Computed values

We ran r²SCAN+rVV10 on SbTa₃W₂ in P4/nmm and found that its average volume per atom is 18.6 Å³ per atom.
We ran r²SCAN on CsCdAl2P3 in Ama2 and found that its D_calc is 3.82 g/cc, its E_hull (compound itself excluded from the hull) is 19 meV/atom and its cohesive energy is 3.34 eV atom⁻¹.
We ran r²SCAN+U on CoO₄V in Cmcm (element: O) and found that its formation energy of a surface O vacancy is 0.34 eV.
When K₂(HCO₃)F·H₂O in P2₁/m is calculated with r²SCAN+rVV10, the elongation of the Wulff polyhedron is 1.03, the equilibrium crystal shape (ECS) flatness is 1.41, the Wulff area fraction of the main facet family is 41 %, the Wulff-shape surface energy Σγ_hkl A_hkl/ΣA_hkl is 0.33 J/m^2, the formation energy at a particle size of 5 nm is -1.711 eV atom⁻¹ and the sphericity of the equilibrium crystal shape is 0.89.
When ORuZr₆(11̄2) in P1̄ is calculated with r²SCAN, the specific surface energy is 1.73 J/m^2.
When Li₂NdPrTe₄(311̄) in P2/m is calculated with r²SCAN, the specific surface energy is 0.32 J/m^2.
When BaCoO₂ in Cmmm is calculated with r²SCAN+U, the calculated bandgap energy is 0.77 eV.
We ran r²SCAN on Cd₂Nb₂O₇(110) in Ima2 and found that its specific surface energy is 1.08 J/m^2.
When Al₄Cu₉Sr(011̄2) in R3c is calculated with r²SCAN, the specific surface energy is 1.40 J/m^2.
When Ce₆O₁₂Si in R3̄ is calculated with r²SCAN, the heat of formation is -3.54 eV atom⁻¹.
When F₁₅LiTiV₂ in R3c is calculated with r²SCAN+U+rVV10, the heat of formation is -3.02 eV atom⁻¹.
When ordered W₀.₅Mo₀.₅O₃ in P2₁/m is calculated with HSE, the calculated bandgap energy is 2.64 eV.